orthorhombic Ca2LaIr in Pnma, no. 62 / HSE12s / calculated energy band gap 0.00 eV
Ba5SrZrO8 in Immm / DFT (r2SCAN) / calculated energy band gap 3.07 eV
tetragonal BeCuAgCl4 in I-4, no. 82 / hybrid DFT (HSE06) / calculated energy band gap 3.78 eV
monoclinic LaYO4 (010) in Cm, no. 8, 7.9 Å film / HISS / calculated energy band gap 4.79 eV
SrNi3Ge2 in P63/mmc, (10-10) surface, 10.4 Å film / DFT (PBEsol) / calculated energy band gap 0.00 eV
tetragonal CaV2Ga4 in I4/mmm, no. 139 / HISS / calculated energy band gap 0.00 eV
rhombohedral YMoW3Cu3O12 in R-3, no. 148 / DFT (r2SCAN) / calculated energy band gap 0.00 eV
tetragonal Zr4TiIn3 (100) in I4/mmm, no. 139, 4.3 Å film / DFT (r2SCAN) / calculated energy band gap 0.00 eV